Computed values

Within DFT-r2SCAN, B on Al's site in zinc-blende AlP (F-43m) (neutral) is found to have a shortest B–P distance around B (×4) of 2.08 angstrom and a B–P stretching force constant for the 4 nearest P neighbors of 4.2 eV/Å².